[r2SCAN+rVV10] thallium manganese tin telluride (Tl2MnSnTe4) in I-42m, #121: mean on-site interatomic force constant (IFC) for Tl = 19 N/m, mean on-site interatomic force constant (IFC) for Mn = 74 N/m, mean on-site interatomic force constant (IFC) for Sn = 144 N/m, mean on-site interatomic force constant (IFC) for Te = 76 N/m
[r²SCAN] LaCuOSe in P4/nmm, #129: mean on-site interatomic force constant (IFC) for La = 180 N/m, mean on-site interatomic force constant (IFC) for Cu = 34 N/m, mean on-site interatomic force constant (IFC) for O = 139 N/m, mean on-site interatomic force constant (IFC) for Se = 99 N/m
[r²SCAN] magnesium mercury sulfide (Mg2HgS3) in Fdd2, #43: mean on-site interatomic force constant (IFC) for Mg = 111 N/m, mean on-site interatomic force constant (IFC) for Hg = 70 N/m, mean on-site interatomic force constant (IFC) for S = 123 N/m
[r²SCAN] calcium copper ruthenium oxide (CaCu3Ru4O12) in Im-3, #204: mean on-site interatomic force constant (IFC) for Ca = 67 N/m, mean on-site interatomic force constant (IFC) for Cu = 257 N/m, mean on-site interatomic force constant (IFC) for Ru = 411 N/m, mean on-site interatomic force constant (IFC) for O = 201 N/m
[r2SCAN+rVV10] barium phosphide (BaP) in Pbca, #61: mean on-site interatomic force constant (IFC) for Ba = 67 N/m, mean on-site interatomic force constant (IFC) for P = 104 N/m
[r2SCAN+rVV10] W2SeS3 in Pm: mean on-site interatomic force constant (IFC) for W = 427 N/m, mean on-site interatomic force constant (IFC) for Se = 214 N/m, mean on-site interatomic force constant (IFC) for S = 225 N/m
[r2SCAN+U] Tutton salt Rb2Mn(SO4)2·6H2O: mean on-site interatomic force constant (IFC) for Rb = 32 N/m, mean on-site interatomic force constant (IFC) for Mn = 158 N/m, mean on-site interatomic force constant (IFC) for H = 257 N/m, mean on-site interatomic force constant (IFC) for S = 1226 N/m, mean on-site interatomic force constant (IFC) for O = 434 N/m
[r2SCAN+U] monoclinic FeAsO4 in P21/c: mean on-site interatomic force constant (IFC) for Fe = 292 N/m, mean on-site interatomic force constant (IFC) for As = 752 N/m, mean on-site interatomic force constant (IFC) for O = 276 N/m
[r²SCAN] magnesium zinc oxide (Mg3ZnO4) in Pm-3m, #221: mean on-site interatomic force constant (IFC) for Mg = 181 N/m, mean on-site interatomic force constant (IFC) for Zn = 160 N/m, mean on-site interatomic force constant (IFC) for O = 184 N/m
[r²SCAN] gadolinium copper sulfide (GdCuS2) in P2_1/c, #14: mean on-site interatomic force constant (IFC) for Gd = 119 N/m, mean on-site interatomic force constant (IFC) for Cu = 64 N/m, mean on-site interatomic force constant (IFC) for S = 118 N/m
[r2SCAN+U] calcium vanadium oxide (CaV2O4) in C222_1, #20: mean on-site interatomic force constant (IFC) for Ca = 160 N/m, mean on-site interatomic force constant (IFC) for V = 286 N/m, mean on-site interatomic force constant (IFC) for O = 195 N/m
[r²SCAN] strontium platinum titanium oxide (Sr4PtTi3O12) in P4/m, #83: mean on-site interatomic force constant (IFC) for Sr = 102 N/m, mean on-site interatomic force constant (IFC) for Pt = 677 N/m, mean on-site interatomic force constant (IFC) for Ti = 315 N/m, mean on-site interatomic force constant (IFC) for O = 191 N/m